Simulation summary

| Formula | Case | Method | Remark | Quadrupole coupling C_Q of ¹¹⁵In [MHz] |
|---|---|---|---|---|
| amorphous InGaZnO4 | In atom (bonded to 6 O; 3.72 Å from the defect) at an O vacancy holding one H (charge +1; as H on metal; the missing O was bonded to 3 In and 1 Zn; nearest metals Zn at 2.1 Å, In at 2.1 Å, In at 2.6 Å, In at 2.8 Å and Ga at 3.0 Å) | LAK on r2SCAN geometries | such values missed their lab check, which had only other elements; a learned potential made the glass; the structure isn't a minimum in HSE06 | 214 |